DFT results

a single Cu adatom on one layer of pseudomorphic Ir on Ru(0001) / RPBE (remark: the same calculation in r2SCAN+rVV10 missed its lab check on metal adatoms; the added element's arrangement is assumed) / E_b of the adatom relative to the free atom (negative = bound): -2.694 eV
single adatom of Mo on Cu(100) with one quarter of its top-layer sites taken by Ag / PBEsol (remark: the same calculation in r2SCAN+rVV10 missed its lab check on metal adatoms; the adatom is metastable, as it's lower once it enters or rearranges the surface; the added element's arrangement is assumed) / E_b of the adatom relative to the free atom (negative = bound): -2.959 eV
Ag adatom on Co(0001) / RPBE (remark: the same calculation in r2SCAN+rVV10 missed its lab check on metal adatoms) / E_b of the adatom relative to the free atom (negative = bound): -1.951 eV
single adatom of Ru on W(110) with one quarter of its top-layer sites taken by Pt / r2SCAN+rVV10 (remark: this method missed its lab check on metal adatoms; the added element's arrangement is assumed) / E_b of the adatom relative to the free atom (negative = bound): -6.413 eV
Cu adatom on Ta(110) / r2SCAN+rVV10 (remark: this method missed its lab check on metal adatoms) / E_b of the adatom relative to the free atom (negative = bound): -4.114 eV
Hf adatom on Mo(110) / r2SCAN+rVV10 (remark: this method missed its lab check on metal adatoms) / E_b of the adatom relative to the free atom (negative = bound): -6.282 eV